First-principles data

| Formula | Symmetry | Method | Result |
|---|---|---|---|
| Ca2Pd5Zn2Ga | P4/mbm | r²SCAN | mean Bader basin volume (Ca) 12.8 Å³; mean Bader basin volume (Pd) 20.9 Å³; mean Bader basin volume (Zn) 12.9 Å³; mean Bader basin volume (Ga) 15.1 Å³ |
| La$_{2}$ScAg | No. 99 | r²SCAN | mean Bader basin volume (La) 33.0 Å³; mean Bader basin volume (Sc) 18.0 Å³; mean Bader basin volume (Ag) 31.4 Å³ |
| InTc$_{3}$O$_{12}$ | No. 161 | r²SCAN | mean Bader basin volume (In) 11.4 Å³; mean Bader basin volume (Tc) 11.4 Å³; mean Bader basin volume (O) 18.7 Å³ |
| CsRb3Hg2Sn2 | Pm | r²SCAN | mean Bader basin volume (Cs) 44.2 Å³; mean Bader basin volume (Rb) 34.9 Å³; mean Bader basin volume (Hg) 43.0 Å³; mean Bader basin volume (Sn) 55.0 Å³ |
| Fr$_{2}$SnAt$_{2}$Cl$_{2}$ | No. 139 | r2SCAN+rVV10 | mean Bader basin volume (Fr) 44.2 Å³; mean Bader basin volume (Sn) 23.1 Å³; mean Bader basin volume (At) 63.0 Å³; mean Bader basin volume (Cl) 32.1 Å³ |
| CsSeO$_{2}$F | No. 11 | r2SCAN+rVV10 | mean Bader basin volume (Cs) 35.8 Å³; mean Bader basin volume (Se) 16.1 Å³; mean Bader basin volume (O) 18.3 Å³; mean Bader basin volume (F) 17.1 Å³ |
| TiPt$_{12}$Sn$_{3}$ | No. 123 | r²SCAN | mean Bader basin volume (Ti) 8.8 Å³; mean Bader basin volume (Pt) 17.2 Å³; mean Bader basin volume (Sn) 13.6 Å³ |
| Sr$_{2}$MgPt$_{2}$Sn$_{3}$ | No. 8 | r²SCAN | mean Bader basin volume (Sr) 19.9 Å³; mean Bader basin volume (Mg) 8.6 Å³; mean Bader basin volume (Pt) 31.4 Å³; mean Bader basin volume (Sn) 28.5 Å³ |
| Ba2PdGa3Al4 | P-4m2 | r²SCAN | mean Bader basin volume (Ba) 25.9 Å³; mean Bader basin volume (Pd) 27.9 Å³; mean Bader basin volume (Ga) 27.8 Å³; mean Bader basin volume (Al) 15.1 Å³ |
| La$_{2}$Ir$_{4}$InSn$_{3}$ | No. 115 | r²SCAN | mean Bader basin volume (La) 22.0 Å³; mean Bader basin volume (Ir) 25.1 Å³; mean Bader basin volume (In) 18.0 Å³; mean Bader basin volume (Sn) 18.9 Å³ |
| SrCu$_{2}$Al$_{3}$ | No. 63 | r²SCAN | mean Bader basin volume (Sr) 19.9 Å³; mean Bader basin volume (Cu) 21.4 Å³; mean Bader basin volume (Al) 15.7 Å³ |
| C$_{10}$H$_{10}$Cl$_{6}$N$_{2}$Os | No. 72 | r2SCAN+rVV10 | mean Bader basin volume (N) 13.4 Å³; mean Bader basin volume (H) 4.5 Å³; mean Bader basin volume (Os) 13.6 Å³; mean Bader basin volume (C) 10.3 Å³; mean Bader basin volume (Cl) 27.9 Å³ |
| Y$_{2}$HfAl$_{9}$ | No. 123 | r²SCAN | mean Bader basin volume (Y) 15.5 Å³; mean Bader basin volume (Hf) 17.4 Å³; mean Bader basin volume (Al) 19.0 Å³ |
| SrAgSF | No. 129 | r²SCAN | mean Bader basin volume (Ag) 18.4 Å³; mean Bader basin volume (Sr) 17.1 Å³; mean Bader basin volume (S) 26.0 Å³; mean Bader basin volume (F) 13.8 Å³ |
| Zr$_{2}$Al | No. 140 | r²SCAN | mean Bader basin volume (Zr) 20.1 Å³; mean Bader basin volume (Al) 23.0 Å³ |
| NiRuP | No. 129 | r²SCAN | mean Bader basin volume (Ni) 11.0 Å³; mean Bader basin volume (Ru) 15.0 Å³; mean Bader basin volume (P) 12.4 Å³ |